| Crystal | Symmetry | Functional | Result |
|---|---|---|---|
| trigonal Hf2Sn3Te10 | P-3m1 | r2SCAN+D3(BJ) | unit cell dimension a 4.051 angstrom; c 33.86 angstrom; density 6.863 g cm⁻³; mean nearest-neighbour distance 2.919 angstrom; shortest Sn nearest-neighbour distance 2.932 angstrom; longest Sn bond length in the first coordination shell 2.937 angstrom |
| orthorhombic Ga4AlAs2Sb3 | Imm2 | HSE06 | formation energy from the elements -0.33 eV/atom |